First-principles data

compound, symmetry, method, result
BaRhPdSb2, P4/nmm, r2SCAN meta-GGA, electron occupation of the 5p subshell per barium atom 6.0; normalized first moment of the occupied Ba 5p projected density of states about EF -13.59 eV; electron occupation of the 4d subshell per rhodium atom 8.6; normalized first moment of the occupied Rh 4d projected density of states about EF -2.38 eV; electron occupation of the 4d subshell per palladium atom 9.4; normalized first moment of the occupied Pd 4d projected density of states about EF -3.30 eV
Sc3Hf4NbN8, R-3m, r2SCAN meta-GGA, electron occupation of the 3d subshell per scandium atom 1.6; normalized first moment of the occupied Sc 3d projected density of states about EF -4.25 eV; electron occupation of the 5d subshell per hafnium atom 2.3; normalized first moment of the occupied Hf 5d projected density of states about EF -4.99 eV; electron occupation of the 4d subshell per niobium atom 3.6; normalized first moment of the occupied Nb 4d projected density of states about EF -3.55 eV